Calculations on holes in the valence band of silver chromate (Ag2CrO4) (#227) with r2SCAN + SOC (remark: The undoped crystal's own electrons and holes change the coefficient by 10 μV/K or more up to 10¹⁸ per cm³ at 900 K, and the second set's often at heavier doping and lower temperature too. Those values hang on the gap, and on giving electrons and holes the same relaxation time. r2SCAN usually makes a gap too narrow. HSE06 gives these bands a gap of 2.42 eV) yield a thermopower S with 1e+18 carriers/cm³ at 300 K of 598 μV/K, a thermopower S with 1e+19 carriers/cm³ at 300 K of 402 μV/K, a thermopower S with 1e+20 carriers/cm³ at 300 K of 228 μV/K and a thermopower S with 1e+21 carriers/cm³ at 300 K of 113 μV/K.
Calculations on YBi2O4Cl (#123) (at a temperature of 300 K) with r²SCAN yield a median vg of heat-carrying phonons along the κ_max direction of 2.1 km s⁻¹ and a τ_median of heat carriers along the axis of largest κ of 12 ps.
Calculations on the Zr-Ni-Al-Bi compound Zr2Ni2AlBi (#122) (at a temperature of 600 K) with r²SCAN yield a frequency at which the normalised accumulated lattice thermal conductivity reaches 50% of 59 1/cm and a frequency at which the normalised accumulated lattice thermal conductivity reaches 90% of 124 1/cm.
With r2SCAN + SOC, we obtain for Ba5Sb2OSe (#123) (remark: The undoped crystal's own electrons and holes change the coefficient by 10 μV/K or more up to 10¹⁸ per cm³ at 900 K, and the second set's often at heavier doping and lower temperature too. Those values hang on the gap, and on giving electrons and holes the same relaxation time. r2SCAN usually makes a gap too narrow. HSE06 gives these bands a gap of 0.94 eV) a σ/τ at zero doping and T = 600 K of 0.0029 ×10¹⁸ per Ω m s and a σ/τ at zero doping and T = 900 K of 0.051 ×10¹⁸ per Ω m s.
Calculations on hexagonal dinickel phosphide with r²SCAN yield a plasma frequency along the a axis of 3.9 eV and a plasma energy along the c axis of 3.7 eV.
With r2SCAN+U, we obtain for ZnFeIrO6 (P-31c) a magnetization M of 0.00 μB per atom.
With r²SCAN, we obtain for Sr2Fe2OS2F2 (#139) (at a temperature of 300 K) a median vg of heat-carrying phonons along the κ_max direction of 2.0 km s⁻¹ and a τ_median of heat carriers along the axis of largest κ of 2.7 ps.
With r2SCAN+rVV10, we obtain for YInSe3 (R3m) (at 300 K) a frequency ω at which the normalized cumulative κL of 100 nm grains reaches 50% of 52 1/cm and a frequency ω at which the normalized cumulative κL of 100 nm grains reaches 90% of 84 1/cm.
Calculations on holes in the valence band of yttrium niobium oxide (Y3NbO7) (#2) with r2SCAN + SOC yield a maximum PF/τ at 300 K of 8.9 ×10¹⁰ W/(m K² s), a maximum PF/τ at 600 K of 13 ×10¹⁰ W/(m K² s) and a maximum PF/τ at 900 K of 14 ×10¹⁰ W/(m K² s).
Calculations on Ca2HoTaO6 (P21/c) (at 600 K) with r²SCAN yield an intragranular κ_lat along the a axis (grain size 100 nm) of 1.6 W/m-K, a κL along b in a single 100 nm grain of 1.6 W/m-K and a lattice thermal conductivity along the c axis within a single 100 nm grain of 1.7 W/m-K.
With r²SCAN, we obtain for CaGa2O4 (Pna21) (at 600 K) a lattice thermal conductivity along the a axis of 1.3 W/m-K, a lattice contribution to the b-axis thermal conductivity of 1.3 W/m-K and a lattice thermal conductivity κl in the c direction of 1.6 W/m-K.
Calculations on Nd4Si2O7Se3 (#141) (at a temperature of 300 K) with r²SCAN yield a frequency at which the normalised accumulated lattice thermal conductivity reaches 50% of 47 1/cm and a frequency at which the normalised accumulated lattice thermal conductivity reaches 90% of 151 1/cm.
Calculations on Sr2Ag2ZrS5 (C2/m) with r2SCAN + SOC (remark: The undoped crystal's own electrons and holes change the coefficient by 10 μV/K or more up to 10¹⁸ per cm³ at 600 K and up to 10¹⁹ at 900 K, and the second set's often at heavier doping and lower temperature too. Those values, of which some even have their sign reversed, hang on the gap, and on giving electrons and holes the same relaxation time. r2SCAN usually makes a gap too narrow. HSE06 gives these bands a gap of 1.16 eV) yield a largest principal value of the undoped σ/τ tensor at 300 K of 2.6e-05 ×10¹⁸ per Ω m s, a largest principal value of the undoped σ/τ tensor at 600 K of 0.027 ×10¹⁸ per Ω m s, a largest principal value of the undoped σ/τ tensor at 900 K of 0.36 ×10¹⁸ per Ω m s, an intrinsic conductivity per relaxation time σ/τ at 300 K along the second most conductive axis of 8.7e-06 ×10¹⁸ per Ω m s, an intrinsic conductivity per relaxation time σ/τ at 600 K along the second most conductive axis of 0.0080 ×10¹⁸ per Ω m s and an intrinsic conductivity per relaxation time σ/τ at 900 K along the second most conductive axis of 0.092 ×10¹⁸ per Ω m s.
Calculations on holes in the valence band of AgB4O6F (#5) with r2SCAN + SOC (remark: The holes are so heavy that they may hop rather than move in bands, which the calculation assumes) yield a thermopower S with 1e+18 carriers/cm³ at 600 K of 838 μV/K, a thermopower S with 1e+19 carriers/cm³ at 600 K of 640 μV/K, a thermopower S with 1e+20 carriers/cm³ at 600 K of 441 μV/K and a thermopower S with 1e+21 carriers/cm³ at 600 K of 239 μV/K.
Calculations on holes in the valence band of molybdenum difluoride dioxide (MoO2F2) (#26) with r2SCAN + SOC yield a thermopower S with 1e+18 carriers/cm³ at 600 K of 697 μV/K, a thermopower S with 1e+19 carriers/cm³ at 600 K of 498 μV/K, a thermopower S with 1e+20 carriers/cm³ at 600 K of 300 μV/K and a thermopower S with 1e+21 carriers/cm³ at 600 K of 105 μV/K.
Calculations on conduction-band electrons in lanthanum yttrium oxide (LaY7O12) (#15) with r2SCAN + SOC yield a thermopower S with 1e+18 carriers/cm³ at 900 K of -623 μV/K, a thermopower S with 1e+19 carriers/cm³ at 900 K of -426 μV/K, a thermopower S with 1e+20 carriers/cm³ at 900 K of -239 μV/K and a thermopower S with 1e+21 carriers/cm³ at 900 K of -99 μV/K.